tetragonal Ti6Mo2Cu3Ni [I4mm, tetragonal] / PET-OMat-S (machine-learned potential) (remark: doubtful: the cell and its end members may not have kept one structure) / energy of mixing from Ti3MoCu2 and Ti3MoNi2 in the P4/mmm structure 1.120 meV/atom
tetragonal Ti3MoCuNi [I4/mmm, tetragonal] / r2SCAN meta-GGA (remark: doubtful: the cell and its end members may not have kept one structure) / energy of mixing from Ti3MoCu2 and Ti3MoNi2 in the P4/mmm structure 2.649 meV/atom